[PBEsol] Ru₂Al₃ in I4/mmm, +1.5% uniaxial strain along [100], other dimensions held (remark: doubtful: the average over energy may be far from the value at the Fermi level itself, and can even change the other way): mean density of states in a window of roughly ±0.2 eV centred on EF = 0.264 states/eV per atom
[r2SCAN] InAlO3 in R3c, -1.5% biaxial strain in the (0001) plane: total (electronic + ionic) dielectric constant = 12.0
[r2SCAN] VPt₃Zn₂ in P4/mmm, +0.8% biaxial strain in the (001) plane: strain perpendicular to the (001) plane = -0.972 %
[LDA] Fe₃Pt₈ in C2/m: computed band gap = 0.00 eV
[HSE06] CrIr₇ in Fm3̄m, +3% biaxial strain in the (111) plane, other dimensions held: mean density of states in a window of roughly ±0.2 eV centred on EF = 0.727 states/eV per atom, DOS spin polarization near EF = 3.80 %, maximum local spin moment = 3.256 μB, strain energy Es = 61.78 meV atom⁻¹, average in-plane stress (σxx + σyy)/2 (tensile > 0) = 21.68 GPa
[PBEsol+DMFT] Co₄Cu₅Ni in P2/m, -0.8% uniaxial strain along [100]: maximum dynamically screened moment of a d shell in the paramagnetic state = 1.258 μB, largest equal-time local magnetic moment of any d shell = 1.709 μB, quasi-particle mass in units of the bare band mass = 3.777
[MEAM (force field)] Mn₃Co₄ in I4/mmm: atomic volume = 11.3 Å3/atom
[r2SCAN] Cs₂ZnClI₃ in Immm: direction-averaged hole mass mh (harmonic mean) = 4.172 mₑ
[rev-vdW-DF2] VHf₂SSe₅ in Cm, on the lattice of VPt2SSe5: net magnetic moment μ = 0.13 μ_B/atom
[vdW-DF-cx] RbLi₂CrO₄ in I4̄2m, spins alternating (110) planes: net magnetic moment μ = 0.00 μ_B/atom
[PBEsol] ζ′-Au₅Sn, -4.5% biaxial strain in the (11-20) plane: mean density of states in a window of roughly ±0.2 eV centred on EF = 0.294 states/eV per atom, average in-plane stress (σxx + σyy)/2 (tensile > 0) = -3.647 GPa
[PBEsol] CaV₂O₆ (calcium metavanadate) in P3̄1m: computed band gap = 1.80 eV
[r2SCAN] Ta2Ag9Ni in I4/mmm, I4/mmm order with 56% unlike pairs: E_f = 0.34 eV per atom
[MACE-MPA-0 (machine-learned potential)] Mn₃Hg₃S₄Te₂ in P3m1: second-order elastic constant C44 = 11.43 GPa, ν (Hill average) = 0.353, longitudinal wave speed cL in a polycrystal = 3.138 km/s, S-wave velocity of the polycrystalline material = 1.494 km/s, Debye temperature (elastic) = 165.1 K
[r2SCAN] ordered VSi₀.₅Ge₀.₅ in Pmmm: E_f = -0.19 eV per atom
[HSE06] In3Se in R-3m: E_f = -0.22 eV per atom
[r2SCAN] Hf₅Sb₄ in I4/m: mean density of states in a window of roughly ±0.2 eV centred on EF = 0.846 states/eV per atom
[PBEsol] Sc₃Sb₂Te in P3̄m1: atomic volume = 24.5 Å3/atom
[HSE06] Zr8Cu2FeNi in P422, +5.4% shear strain between [001] and [110]: mean density of states in a window of roughly ±0.4 eV centred on EF = 0.837 states/eV per atom, strain energy Es = 3.628 meV atom⁻¹, τ_shear = 1.189 GPa
[r2SCAN] WRu₂Ni₃Al₄ in P4mm: E_f = -0.55 eV per atom
[PBEsol] Ba2In5Al3 in P-4m2, at 0.5 GPa (remark: doubtful): mean density of states in a window of roughly ±0.2 eV centred on EF = 0.274 states/eV per atom
[SevenNet-0 (machine-learned potential)] Cd₄GeSTe₄ in I4mm (remark: without LO-TO splitting): highest Γ-point phonon frequency = 282 cm^-1
[AM05] LaCsSeTe in R3m: E_f = -1.72 eV per atom
[SevenNet-l3i5 (machine-learned potential)] ordered Zr₀.₇₅Ti₀.₂₅Sb in P3m1: frequency of the lowest Γ-point optical mode (negative values denote imaginary frequencies) = 75.90 cm^-1